Computed values

crystal  space group  case  functional  direction-averaged surface stress (tensile positive) [N/m]
barium rhodium boride BaRh2B2  I4/mmm  (001)-oriented surface, half a layer of Ba termination above B  r2SCAN  0.5